When gaseous Ga(OAc) (name: (acetato)gallium) is calculated with B2GP-PLYP-D3(BJ)//ωB97X-D3(BJ) (remark: not checked against measurements; more diffuse functions might bind the anion more; the ion is at best metastable), the electron affinity (adiabatic) is -0.02 eV and the anion VDE is 0.15 eV.
When gaseous acnac (name: the neutral radical of the 4-methylamino-3-penten-2-onato ligand) is calculated with B2GP-PLYP-D3(BJ)//ωB97X-D3(BJ), the electron affinity (adiabatic) is 2.40 eV.
When gaseous TiCpBr (name: bromo(cyclopentadienyl)titanium) is calculated with ωB97M-V//ωB97X-D3(BJ) (remark: not checked against measurements; a ground state's spin is unsure), the electron affinity (adiabatic) is 0.54 eV and the anion VDE is 0.56 eV.
When gaseous BO (name: boron monoxide) is calculated with CCSD(T)//ωB97X-D3(BJ), the electron affinity (adiabatic) is 2.53 eV.
We ran ωB97M-V//ωB97X-D3(BJ) on gaseous RuO2F (name: fluorodioxoruthenium) (remark: not checked against measurements) and found that its electron affinity (adiabatic) is 3.21 eV and its anion VDE is 3.42 eV.
When gaseous VBr (name: vanadium monobromide) is calculated with r²SCAN-D4//ωB97X-D3(BJ) (remark: not checked against measurements; a ground state's spin is unsure), the electron affinity (adiabatic) is 0.91 eV and the anion VDE is 0.98 eV.
When gaseous ZnEt(AsH3) (name: (arsine)(ethyl)zinc) is calculated with ωB97M-V//ωB97X-D3(BJ) (remark: not checked against measurements), the adiabatic EA (anion relaxes to weakly associated fragments) is 0.89 eV.
We ran CCSD(T)//ωB97X-D3(BJ) on gaseous Y(OH)3 (name: trihydroxoyttrium) (remark: not checked against measurements; a structure keeps a stray imaginary mode) and found that its electron affinity (adiabatic) is 0.38 eV and its anion VDE is 0.55 eV.
We ran CCSD(T)//ωB97X-D3(BJ) on gaseous Ni(CO)2(OH2) (name: aquadicarbonylnickel) (remark: not checked against measurements; spin-contaminated) and found that its adiabatic EA (anion relaxes to weakly associated fragments) is 0.13 eV and its vertical electron detachment energy of the weakly bound anionic fragment complex is 0.88 eV.
When gaseous Ru(C6H6)2 (name: bis(benzene)ruthenium) is calculated with r²SCAN-D4//ωB97X-D3(BJ) (remark: not checked against measurements; the ion is at best metastable; a dipole-bound anion wouldn't show in this basis), the AEA (anion rearranges) is 0.22 eV.
When gaseous CHF2OCH2 is calculated with ωB97M-V//ωB97X-D3(BJ) (remark: not checked against measurements), the electron affinity (adiabatic) is 0.81 eV.
When gaseous C4H8N (SMILES [CH]1CCCN1) is calculated with ωB97M-V//ωB97X-D3(BJ) (remark: not checked against measurements; the ion is at best metastable), the electron affinity (adiabatic) is -0.37 eV.
When gaseous Mo(OH)4 (name: tetrahydroxomolybdenum) is calculated with r²SCAN-D4//ωB97X-D3(BJ) (remark: not checked against measurements; a ground state's spin is unsure), the electron affinity (adiabatic) is 0.68 eV and the anion VDE is 1.85 eV.
We ran ωB97M-V//ωB97X-D3(BJ) on gaseous SeHF (name: fluorohydridoselenium) and found that its electron affinity (adiabatic) is 1.11 eV.
When gaseous MoO(Me-amd)2 (name: bis(N,N'-dimethylacetamidinato)oxomolybdenum) is calculated with ωB97M-V//ωB97X-D3(BJ) (remark: not checked against measurements; the ion is at best metastable; a dipole-bound anion wouldn't show in this basis), the electron affinity (adiabatic) is -0.66 eV.
We ran ωB97M-V//ωB97X-D3(BJ) on gaseous CH3OC(O)CH2 (remark: not checked against measurements) and found that its electron affinity (adiabatic) is 1.64 eV.
When gaseous YCl(OEt) (name: chloro(ethoxo)yttrium) is calculated with ωB97M-V//ωB97X-D3(BJ) (remark: not checked against measurements), the electron affinity (adiabatic) is 1.11 eV.
We ran B2GP-PLYP-D3(BJ)//ωB97X-D3(BJ) on gaseous GaH3(OMe2) (name: (dimethyl ether)trihydridogallium) (remark: not checked against measurements; the ion is at best metastable; a dipole-bound anion wouldn't show in this basis) and found that its adiabatic EA (anion relaxes to weakly associated fragments) is -0.27 eV.
We ran ωB97M-V//ωB97X-D3(BJ) on gaseous MoO2Br (name: bromodioxomolybdenum) (remark: not checked against measurements; a ground state's spin is unsure) and found that its electron affinity (adiabatic) is 2.66 eV and its anion VDE is 3.01 eV.
We ran CCSD(T)//ωB97X-D3(BJ) on gaseous SiH2Et (name: ethyldihydridosilicon) and found that its electron affinity (adiabatic) is 1.22 eV.
We ran r²SCAN-D4//ωB97X-D3(BJ) on gaseous AsH2(OH) (name: hydroxyarsine) (remark: not checked against measurements; more diffuse functions might bind the anion more; the ion is at best metastable) and found that its electron affinity (adiabatic) is -0.23 eV and its anion VDE is 0.30 eV.
We ran B2GP-PLYP-D3(BJ)//ωB97X-D3(BJ) on gaseous TeO2 (name: tellurium dioxide) and found that its electron affinity (adiabatic) is 2.11 eV.
When gaseous Ir(C2Me2)(CO) (name: (2-butyne)(carbonyl)iridium) is calculated with ωB97M-V//ωB97X-D3(BJ) (remark: not checked against measurements), the electron affinity (adiabatic) is 1.55 eV.
We ran ωB97M-V//ωB97X-D3(BJ) on gaseous AlH(NEtMe2) (name: (ethyldimethylamine)hydridoaluminium) (remark: not checked against measurements; more diffuse functions might bind the anion more; the ion is at best metastable; a dipole-bound anion wouldn't show in this basis) and found that its adiabatic EA (anion relaxes to weakly associated fragments) is -0.45 eV.
We ran B2GP-PLYP-D3(BJ)//ωB97X-D3(BJ) on gaseous AlH2(nPr) (name: dihydrido(propyl)aluminium) (remark: not checked against measurements) and found that its electron affinity (adiabatic) is 0.18 eV and its anion VDE is 0.84 eV.
We ran ωB97M-V//ωB97X-D3(BJ) on gaseous C6H4F (SMILES Fc1cc[c]cc1) (remark: not checked against measurements) and found that its electron affinity (adiabatic) is 1.34 eV.
When gaseous InMe2(thf) (name: dimethyl(tetrahydrofuran)indium) is calculated with ωB97M-V//ωB97X-D3(BJ) (remark: not checked against measurements), the adiabatic EA (anion relaxes to weakly associated fragments) is 1.02 eV.
When gaseous B(allyl)Me2 (name: (allyl)dimethylborane) is calculated with ωB97M-V//ωB97X-D3(BJ) (remark: not checked against measurements; the ion is at best metastable), the electron affinity (adiabatic) is -0.68 eV and the anion VDE is 1.32 eV.
We ran CCSD(T)//ωB97X-D3(BJ) on gaseous Re(NH2) (name: amidorhenium) (remark: not checked against measurements; a structure keeps a stray imaginary mode) and found that its electron affinity (adiabatic) is 0.84 eV.
We ran B2GP-PLYP-D3(BJ)//ωB97X-D3(BJ) on gaseous MgH(NH2) (name: amidohydridomagnesium) (remark: not checked against measurements; the ion is at best metastable) and found that its electron affinity (adiabatic) is 0.09 eV and its anion VDE is 0.62 eV.
When gaseous Al(OAc)3 (name: tris(acetato)aluminium) is calculated with PBE0-D3(BJ)//ωB97X-D3(BJ) (remark: not checked against measurements; the ion is at best metastable), the AEA (anion rearranges) is -0.47 eV and the E(neutral) − E(anion) at the rearranged anion geometry is 2.27 eV.
When gaseous GaBr2(OMe2) (name: dibromo(dimethyl ether)gallium) is calculated with ωB97M-V//ωB97X-D3(BJ) (remark: not checked against measurements), the adiabatic EA (anion relaxes to weakly associated fragments) is 2.70 eV.